When Pd<sub>4</sub>Sn (Cmmm) is calculated with TM, the mean atomic volume is 17.2 Å3/atom. When Co<sub>7</sub>Cu (Fm-3m) is calculated with r2SCAN, the mean atomic volume is 10.9 Å3/atom. We ran r2SCAN on Mg2SnSiP4 (I-4) and found that its mean atomic volume is 22.9 Å3/atom. We ran MACE-MPA-0 (machine-learned potential) on LaHf<sub>2</sub>Hg<sub>3</sub>In<sub>6</sub> (C2/m) and found that its mean atomic volume is 23.7 Å3/atom.